Calculated properties

At the DFT-r2SCAN level, Cu6GaGe (space group P4/mmm) shows a V/N of 12.2 A^3/atom.

At the DFT-r2SCAN level, Nb8O (space group Fmmm) shows a V/N of 16.8 A^3/atom.